formula & space group & method & result \\
\hline
Au3GeSb & C2/m & DFT (r2SCAN) & field gradient Vzz (Ge) -4.97 ×10²¹ V/m²; field gradient's asymmetry (Ge) 0.06; quadrupole coupling size (Ge) 23.5 MHz; highest NQR line (Ge) 3.92 MHz; field gradient Vzz (Sb) 9.58 ×10²¹ V/m²; field gradient's asymmetry (Sb) 0.88 \\
TiTa2P & Cmcm & DFT (r2SCAN) & field gradient Vzz (Ti) 2.85 ×10²¹ V/m²; field gradient's asymmetry (Ti) 0.44; quadrupole coupling size (Ti) 17.0 MHz; highest NQR line (Ti) 3.58 MHz; field gradient Vzz (Ta) -13.6 ×10²¹ V/m²; field gradient's asymmetry (Ta) 0.78 \\
ScCo5Ga7 & Imm2 & DFT (r2SCAN) & field gradient Vzz (Sc) -0.67 ×10²¹ V/m²; field gradient's asymmetry (Sc) 0.21; quadrupole coupling size (Sc) 3.56 MHz; highest NQR line (Sc) 0.760 MHz \\
BaRhBiAs & P4/nmm & r2SCAN+rVV10 & field gradient Vzz (Ba) -6.54 ×10²¹ V/m²; field gradient's asymmetry (Ba) 0.00; quadrupole coupling size (Ba) 37.3 MHz; highest NQR line (Ba) 18.7 MHz; field gradient Vzz (Rh) -0.77 ×10²¹ V/m²; field gradient's asymmetry (Rh) 0.00 \\
SrNi2(AsO4)2·2H2O & C2/m & r2SCAN+U & field gradient Vzz (Sr) -5.40 ×10²¹ V/m²; field gradient's asymmetry (Sr) 0.09; quadrupole coupling size (Sr) 39.9 MHz; highest NQR line (Sr) 6.64 MHz; field gradient Vzz (Ni) 2.36 ×10²¹ V/m²; field gradient's asymmetry (Ni) 0.68 \\
Ta4CuSi & I422 & DFT (r2SCAN) & field gradient Vzz (Ta) -12.7 ×10²¹ V/m²; field gradient's asymmetry (Ta) 0.04; quadrupole coupling size (Ta) 976 MHz; highest NQR line (Ta) 209 MHz; field gradient Vzz (Cu) 3.09 ×10²¹ V/m²; field gradient's asymmetry (Cu) 0.00 \\
SrNi3In2 & P6/mmm & DFT (r2SCAN) & field gradient Vzz (Sr) 3.50 ×10²¹ V/m²; field gradient's asymmetry (Sr) 0.00; quadrupole coupling size (Sr) 25.8 MHz; highest NQR line (Sr) 4.30 MHz; field gradient Vzz (Ni) 0.13 ×10²¹ V/m²; field gradient's asymmetry (Ni) 0.02 \\
C30H24O4P2 & P-1 & r2SCAN+rVV10 & field gradient Vzz (P) 6.93 ×10²¹ V/m²; field gradient's asymmetry (P) 0.22 \\